TiNbSi₂ (titanium niobium silicide) (Immm) by DFT (PBEsol) -> formation energy -0.54 eV per atom
YCI (C2/m) by r2SCAN+rVV10 -> formation energy -1.23 eV per atom
Sb₂SSeTe (R3m) by PBE+D3 -> formation energy -0.26 eV per atom
Cd₆Mg₅HgS₆Te₆ (P31m) by DFT (r2SCAN) -> formation energy -0.83 eV per atom